compound & symmetry & system & theory & lowest optical phonon at the zone centre (negative if imaginary) [cm⁻¹] \\
\hline
Rh₅Ag & Cmmm, no. 65 & - & DFT-PBEsol & 125.5 \\
Fe₂Al & P3̄m1, no. 164 & - & DFT (LDA) & 203.1 \\
MnPtGe & P6₃/mmc, no. 194 & - & SevenNet-l3i5 (machine-learned potential) & -63.92 \\
LiHfIrSn & F4̄3m, no. 216 & - & PET-OMat-S (machine-learned potential) & 138.6 \\
V₅CoSi₂ & P4̄m2, no. 115 & - & PET-OMat-S (machine-learned potential) & 175.6 \\
Ba₂AuO₂Br & R3̄m, no. 166 & - & SevenNet-0 (machine-learned potential) & 36.60 \\
BaPd2Zn & Pmmn & - & DFT-PBEsol & 50.93 \\
Ag₂Si₃ & P3̄m1, no. 164 & - & PET-OMAD-S (machine-learned potential) & 72.36 \\
CaLaAuCu & F4̄3m, no. 216 & - & DFT-r2SCAN & 47.84 \\
B2 RuGa & - & (001) in-plane biaxial strain of -0.75% & PET-OMAD-S (machine-learned potential) & 223.8 \\
V2SiAs2S2 & P-6m2 & - & PET-MAD-S 1.6 (machine-learned potential) & -309.3 \\
BaSrLi₂P₂ & P3̄m1, no. 164 & - & MACE-MPA-0 (machine-learned potential) & 72.10 \\